DFT results

We ran r²SCAN+rVV10 on the reaction Sr-O + H2O → Sr-OH + H-O of one molecule with one Sr-O bond in glassy SrTiO3 (at one 2.59 Å bond picked as typical, with the attacked Sr bonded to 7 O, and the leaving O to 1 Ti and 3 Sr at angles of 106°, 110° and 118° to the bond, before the molecule comes) (remark: a learned potential made the glass) and found that its Bader charge of the attacked Sr is 1.63 e and its Bader charge of the leaving O is -1.27 e.